DFT results

crystal; space group; system; functional; remark; result; expt.
orthorhombic Ba3ZrTi2O9; Cmm2, orthorhombic; -; DFT (r2SCAN); -; volume 13.6 Å³ per atom; -
tetragonal ordered CdTe0.5S0.5; P-4m2, tetragonal; -; BLYP; -; lowest optical phonon at the zone centre (negative if imaginary) 46.85 cm⁻¹; -
trigonal CaMg2As2; P-3m1, trigonal; -; HSE06@PBE; -; computed smallest direct gap 2.407 eV; -
rhombohedral MgGeN2 (magnesium germanium nitride); R3m, rhombohedral; -; DFT (LDA); -; electron effective mass 0.14 electron masses; -
GaAl5As6; Cm; -2% uniaxial strain along [100]; PET-OMAD-S (machine-learned potential); -; "energy relative to the unstrained cell 2.712 meV/atom; uniaxial stress, positive in tension -1.878 GPa"; -
orthorhombic Cu2AuAg; Pmm2, orthorhombic; biaxial ε_∥ = -0.5%, (001) plane; LDA (VWN); -; density of states within about 0.2 eV of the Fermi level 0.279 states/eV per atom; -
rhombohedral BaGa2SnO6; R32, rhombohedral; -; PET-OMat-S (machine-learned potential); -; volume 12.5 Å³ per atom; -
4H-silicon carbide; -; biaxial ε_∥ = +4.5%, (0001) plane; DFT-PBE; -; "lattice constant a 3.233 Å; lattice constant c 10.05 Å; density 2.927 g/cm³; mean distance to the nearest neighbour 1.908 Å; shortest distance from Si to its first shell of neighbours 1.904 Å; longest distance from Si to its first shell of neighbours 1.964 Å"; unstrained SiC (4H, P63mc): a = 3.073, c = 10.053 Å (300 K, X-ray diffraction), density 3.22 g/cm³ (298 K, from lattice parameters)
MoS2 (molybdenum disulfide); -; isolated sheet, +3% in-plane biaxial strain; REBO (force field); -; lowest optical phonon at the zone centre (negative if imaginary) 279.5 cm⁻¹; -
MoReTe4; P-6m2; -; DFT (LDA); -; volume 24.0 Å³ per atom; -
hexagonal SiTa; P63/mmc, hexagonal; -; SevenNet-l3i5 (machine-learned potential); doubtful: it relaxed to a cell whose proportions differ from the given one's by over 8%; formation energy -0.39 eV per atom; -
tetragonal AlPb2NbO6; I4mm, tetragonal; ordered Amm2 structure with 100% unlike-atom pairs; DFT-PBE; -; "energy relative to the Pmm2 order -8.396 meV/atom; shear modulus (Hill average) 86.81 GPa; Young's modulus (Hill average) 222.4 GPa; highest zone-centre vibration of the computed cell 775.3 cm⁻¹; Poisson's ratio (Hill average) 0.281; longitudinal speed of sound in a polycrystal 5.804 km/s"; -